Simulation summary

[rVV10] TiMo3S4Se4 [P3m1]: density of states within about 0.4 eV of the Fermi energy = 0.161 states/eV per atom
[HSE06] CrSnO2 [P63/mmc, hexagonal], lead on the tin site, 1 in 8: density of states within about 0.4 eV of the Fermi energy = 0.105 states/eV per atom, spin polarization near EF = 2.58 %, total spin moment ms of the cell = 23.84 μ_B, highest spin moment of any atom = 2.669 μ_B
[PBEsol+DMFT] MnCo2 [Cmcm, orthorhombic], (010) facet, 12.7 Å film: largest lasting magnetic moment of any d shell in the paramagnetic regime = 1.507 μ_B, maximum instantaneous local moment of a d shell = 2.539 μ_B, quasiparticle mass renormalization = 2.019
[r2SCAN] U2Ru2Sn [P4/mbm, tetragonal], (100) facet, 3.7 Å film: density of states within about 0.2 eV of the Fermi energy = 2.456 states/eV per atom
[HSE06] Ta4AlB10 [P6/mmm, hexagonal]: second-order elastic constant C33 = 426.9 GPa, second-order elastic constant C44 = 118.3 GPa, isotropic Poisson ratio (VRH) = 0.247
[TM] Ru3CuAl2 [P-3m1, trigonal]: computed band-gap energy = 0.0 eV
[PET-MAD-S 1.6 (machine-learned potential)] A15 niobium-germanium, silver on the niobium site, 1 in 24: ΔE_sub = 1.4 eV
[r2SCAN] Pd3In [Pm-3m, cubic], (311) facet, 6.0 Å film: density of states within about 0.2 eV of the Fermi energy = 0.565 states/eV per atom